First-principles data

| Crystal | Space group | System | Functional | Formation energy E_f [eV] |
|---|---|---|---|---|
| monoclinic ordered Ge₀.₇₅Si₀.₂₅O₂ | No. 5 | neutral missing germanium atom (site 2 of 2), supercell size: 24 atoms, reference: pure elements | PBE | 8.69 |